Calculated properties

isobutene adsorbed on α-cristobalite SiO2(101) with 4.9 single silanols per nm², coverage 0.61 per nm², intact; HSE06-D3//r2SCAN+rVV10 (remark: the same calculation in r2SCAN+rVV10 missed its lab check); E_ads (negative for stable adsorption) -0.57 eV
SiMe2(NMe2)2 adsorbed on AlN(0001), with NH2 on three in four of the top Al atoms and NH3 on the rest, coverage 1.00 per nm², intact; r2SCAN+rVV10 (remark: not checked against measurements; the slab has an unscreened polarization field); E_ads (negative for stable adsorption) -0.60 eV